crystal	symmetry	case	functional	remark	result	expt.
Nb₂AlC MAX phase	P6₃/mmc	Al-site Si (SiAl), 1 in 8	PET-OMat-S (machine-learned potential)	-	substitution energy E_sub -0.09 eV	-
Hf₃As₂S₃	P6̄2m	-	MACE-MPA-0 (machine-learned potential)	-	V/N 20.1 Å3/atom	-
ZrTiSe₃Te	Pm	-	PBE+D3(BJ)	-	length of lattice vector a 6.148 Å; cell length b 3.624 Å; unit cell dimension c 6.348 Å; mass density 5.913 g/cc; mean distance to the closest neighbouring atom 2.617 Å; conventional unit-cell parameter β 90.12 °	-
WRuO₄	Cmmm	-	DFT-PBEsol	-	electronic density of states near the Fermi level (within about 0.2 eV) 0.456 states/eV per atom	-
tantalum phosphide(112̄0) surface	P6̄m2	16.4 Å film	RPBE	-	electronic density of states near the Fermi level (within about 0.2 eV) 0.353 states/eV per atom	-
PbFBr	P4/nmm	Br-site Cl (ClBr), 1 in 8	DFT-PBE	doubtful: it includes the strain energy of another functional's geometry	substitution energy E_sub -0.28 eV	-
fcc gold(110) surface	-	4.3 Å film	PBEsol+D3(BJ)	-	electronic density of states near the Fermi level (within about 0.2 eV) 0.386 states/eV per atom	-
ordered MgS₀.₂₅Se₀.₇₅	Pm	S-site Sb (SbS), 1 in 4	vdW-DF-C09	doubtful: it includes the strain energy of another functional's geometry	substitution energy E_sub 4.17 eV	-
CoNiSi4	I41/amd	(110) surface, 5.7 Å film	DFT (LDA)	-	surface energy γ 1.99 J/m^2	-
In2PAs	R3m	(11-20) surface, 4.3 Å film	hybrid DFT (HSE06)	-	VBM depth below vacuum 5.66 eV	-
zinc-blende ZnS	-	neutral interstitial Zn (Znᵢ), 32-atom cell, S-rich	DFT (LDA)	-	E_f 5.72 eV	-
cerium monotelluride	-	(001) surface slab, about 12 Å thick, with S for the outermost Te	DFT-PBEsol	-	work function Φ 2.41 eV	-
cubic gallium antimonide(110) surface	-	4.4 Å film	hybrid DFT (HSE06)	-	VBM depth below vacuum 5.24 eV	ionisation energy 4.76 eV (single crystal, (110) face, photoelectric threshold)
CdGeZn2Sn2O8	C2/m	-	optB88-vdW	-	formation energy per atom -1.61 eV per atom	-
PdTeSe(010) surface	C2/m	4.0 Å film	DFT-PBE	-	work function Φ 4.39 eV	-
WMoS₂Te₂	Cm	Mo-site Al (AlMo), 1 in 6	r²SCAN+rVV10	doubtful: it includes the strain energy of another functional's geometry	substitution energy E_sub 2.73 eV	-